Simulation summary

Compound  Space group  Case  Functional  Remark  net magnetic moment of the simulation cell (spin only) [Bohr magnetons]  Maximum site-projected spin moment [Bohr magnetons]
tetragonal PbTiO3  P4mm  Rh substituting for Pb, 1 in 8  WC  -  1  0.720
cubic LuF₃ (lutetium fluoride)  Pm-3m, no. 221  oxygen substituting for fluorine, 1 in 24  optB88-vdW  -  1  0.897
rhombohedral VNa₃O₃S  R3c, no. 161  chlorine substituting for sulfur, 1 in 4  WC  -  1  0.735
hexagonal SnCuY₃S₇  P6₃, no. 173  bismuth substituting for sulfur (site 1 of 3), 1 in 14  WC  doubtful: the moment doesn't fit the electron count, so bands are partly filled on this k-mesh  0.873  0.179
trigonal Ga₃In₃S₂Se₄  P3m1, no. 156  chlorine substituting for selenium (site 1 of 4), 1 in 12  r2SCAN+D3(BJ)-ATM  doubtful  0.368  0.027
Mg3V2O8  Cmce  Te substituting for Mg (site 2 of 2), 1 in 6  DD-RSH-CAM  -  2  0.983
γ-GaSe  R3m  Zr substituting for Ga (site 1 of 2), 1 in 14  DD-r2SCANH  -  1  0.497
monoclinic Sn₃O₄ (tritin tetroxide)  P2₁/c, no. 14  iron substituting for tin (3-fold site), 1 in 12  mBJ  -  4  3.579